First-principles data

ordered Hg0.5Cd0.5Te (F-43m) was studied in rev-vdW-DF2, where its mean atomic volume equals 36.5 Å3/atom.

MnTiP2 (P-3m1) was studied in PET-OMat-S (machine-learned potential), where its elastic constant C44 equals 135.2 GPa, its Poisson's ratio from the Hill-averaged bulk and shear moduli equals 0.227, its vL (polycrystal) equals 7.095 km/s, its aggregate shear-wave velocity VS equals 4.217 km/s and its θD^el equals 569.9 K.

Within SevenNet-0 (machine-learned potential), Zr3Mo2CrN6 (P3m1) (remark: not the ground state) is found to have a mean atomic volume of 10.9 Å3/atom.

HfZr4NbN6 (Cm) (-1.5% biaxial strain in the (001) plane) was studied in PET-MAD-S 1.6 (machine-learned potential), where its mean atomic volume equals 11.6 Å3/atom.